Task: estimate the DFT (PBEsol) result for NiMn₂Cr [Fm-3m] (remark: doubtful).
Answer: lowest optical phonon at the zone centre (negative if imaginary) 225.7 cm⁻¹

Q: What does PET-OMAD-S (machine-learned potential) give for Ni₂La₂O₇ [Fd-3m]?
A: The volume is 12.1 Å³ per atom.